We ran PET-OMat-S (machine-learned potential) on WMoN2 (Amm2) and found that its B0 is 358 GPa.